Rb3Bi2I6Cl3 [P-3m1] by HSE06 => computed minimum direct energy gap 2.67 eV, computed band gap including spin-orbit coupling 1.89 eV